| crystal | space group | system | functional | volume [Å³/atom] |
|---|---|---|---|---|
| orthorhombic Li2TaNbO6 | Amm2 | under biaxial strain of +1% in the (001) plane | PET-OMat-S (machine-learned potential) | 15 |